At the r²SCAN+rVV10 level, non-crystalline Al–P–Si–O (21.6 at.% Al, 8.9 at.% P, 5 at.% Si and 64.5 at.% O) (remark: a learned potential made the glass; this method failed its lab check; its conductivities tend to be low) shows a κAF at 600 K of 1.20 W/(m K).
At the r²SCAN+rVV10 level, non-crystalline GeSbSe (atomic ratio Ge:Sb:Se = 11:25:64) (remark: a learned potential made the glass; this method failed its lab check; its conductivities tend to be low) shows a κAF at 600 K of 0.153 W/(m K).
At the r²SCAN+rVV10 level, non-crystalline Al–Si–Ta–O (18.5 at.% Al, 12.5 at.% Si, 4.6 at.% Ta and 64.3 at.% O) (remark: a learned potential made the glass; this method failed its lab check; its conductivities tend to be low) shows a κAF at 100 K of 0.404 W/(m K), a κAF at 150 K of 0.586 W/(m K), a κAF at 200 K of 0.718 W/(m K), a κAF at 250 K of 0.815 W/(m K), a κAF at 400 K of 0.984 W/(m K) and a κAF at 500 K of 1.04 W/(m K).
At the r²SCAN+rVV10 level, non-crystalline Zr–Si–Hf–O (23 at.% Zr, 8.7 at.% Si, 1.7 at.% Hf and 66.7 at.% O) (remark: a learned potential made the glass; this method failed its lab check; its conductivities tend to be low) shows a κAF at 100 K of 0.434 W/(m K), a κAF at 150 K of 0.609 W/(m K), a κAF at 200 K of 0.733 W/(m K), a κAF at 250 K of 0.822 W/(m K), a κAF at 400 K of 0.965 W/(m K) and a κAF at 500 K of 1.01 W/(m K).
According to r²SCAN+rVV10, non-crystalline Sn–In–Mg–O (18.4 at.% Sn, 12.8 at.% In, 6.4 at.% Mg and 62.4 at.% O) (remark: a learned potential made the glass; this method failed its lab check; its conductivities tend to be low) has a κAF at 600 K of 0.893 W/(m K).
At the r²SCAN+rVV10 level, non-crystalline SiTe (atomic ratio Si:Te = 23:77) (remark: a learned potential made the glass; this method failed its lab check; its conductivities tend to be low) shows a κAF at 600 K of 0.114 W/(m K).
According to r²SCAN+rVV10, amorphous Ta55Al18Nb16Hf11 oxide (remark: a learned potential made the glass; this method failed its lab check; its conductivities tend to be low) has a κAF at 100 K of 0.351 W/(m K), a κAF at 150 K of 0.478 W/(m K), a κAF at 200 K of 0.572 W/(m K), a κAF at 250 K of 0.641 W/(m K), a κAF at 400 K of 0.762 W/(m K) and a κAF at 500 K of 0.803 W/(m K).
At the r²SCAN+rVV10 level, non-crystalline GeSe (atomic ratio Ge:Se = 12:88) (remark: a learned potential made the glass; this method failed its lab check; its conductivities tend to be low) shows a κAF at 600 K of 0.128 W/(m K).
At the r²SCAN+rVV10 level, non-crystalline Zn–Ga–Si–In–O (27.6 at.% Zn, 7.6 at.% Ga, 5.3 at.% Si, 4 at.% In and 55.6 at.% O) (remark: a learned potential made the glass; this method failed its lab check; its conductivities tend to be low) shows a κAF at 600 K of 0.804 W/(m K).
At the r²SCAN+rVV10 level, non-crystalline In–Zn–Sn–O (18 at.% In, 16.3 at.% Zn, 7.5 at.% Sn and 58.2 at.% O) (remark: a learned potential made the glass; this method failed its lab check; its conductivities tend to be low) shows a κAF at 100 K of 0.445 W/(m K), a κAF at 150 K of 0.579 W/(m K), a κAF at 200 K of 0.671 W/(m K), a κAF at 250 K of 0.733 W/(m K), a κAF at 400 K of 0.828 W/(m K) and a κAF at 500 K of 0.855 W/(m K).
At the r²SCAN+rVV10 level, non-crystalline Sn–Si–In–O (19.1 at.% Sn, 10.2 at.% Si, 4.8 at.% In and 65.9 at.% O) (remark: a learned potential made the glass; this method failed its lab check; its conductivities tend to be low) shows a κAF at 100 K of 0.372 W/(m K), a κAF at 150 K of 0.485 W/(m K), a κAF at 200 K of 0.559 W/(m K), a κAF at 250 K of 0.610 W/(m K), a κAF at 400 K of 0.692 W/(m K) and a κAF at 500 K of 0.718 W/(m K).
At the r²SCAN+rVV10 level, non-crystalline Ti–Nb–O (22.9 at.% Ti, 8.9 at.% Nb and 68.2 at.% O) (remark: a learned potential made the glass; this method failed its lab check; its conductivities tend to be low) shows a κAF at 600 K of 1.23 W/(m K).